First-principles data

[PBEsol + Landauer transport] F solute at the Σ5 (310)[001] STGB in bcc Mo, interstitial, 3.19 solute atoms/nm² (remark: the same calculation in r2SCAN missed its lab check on pure metals' clean boundaries): increase in resistance-area product over the clean boundary = 0.305 fΩ m², area-specific resistance = 0.942 fΩ m², average probability of electron reflection = 54.4 %, Landauer conductance per unit cross-sectional area = 0.5776 ×10¹⁵ S/m²
[PBEsol + Landauer transport] S at the Σ5 (210)[001] symmetric tilt grain boundary in fcc Cu, substituting for Cu, 1.17 solute atoms per nm² (remark: the same calculation in r2SCAN missed its lab check on pure metals' clean boundaries; may not be converged): increase in resistance-area product over the clean boundary = 0.175 fΩ m², area-specific resistance = 0.314 fΩ m², average probability of electron reflection = 26.7 %, Landauer conductance per unit cross-sectional area = 0.8492 ×10¹⁵ S/m²
[PBEsol + Landauer transport] interstitial C solute atom at the Σ27 asymmetric grain boundary of bcc W, (1 -4 1)/(-11 -4 5), 35.4°, MLFF-screened site, rank 2 out of 77 counting from the most stable, areal solute concentration 0.78 atoms/nm² (remark: the same calculation in r2SCAN missed its lab check on pure metals' clean boundaries): increase in resistance-area product over the clean boundary = 0.109 fΩ m², area-specific resistance = 1.47 fΩ m², mean reflection coefficient for electrons arriving from the (1 -4 1) grain = 58.4 %, mean reflection coefficient for electrons arriving from the (-11 -4 5) grain = 57.6 %, Landauer conductance per unit cross-sectional area = 0.3939 ×10¹⁵ S/m²
[PBEsol + Landauer transport] aluminum replacing ruthenium at an asymmetric Σ27 (1 -4 1)/(-11 -4 5) grain boundary with 35.4° misorientation in CsCl-structured RuAl, most stable configuration found, antisite areal density 7.06 nm⁻² (remark: the same calculation in r2SCAN missed its lab check on pure metals' clean boundaries; includes any change in the boundary's own structure; a lower structure may exist; may depend on the cell's size): increase in resistance-area product over the clean boundary = 1.14 fΩ m²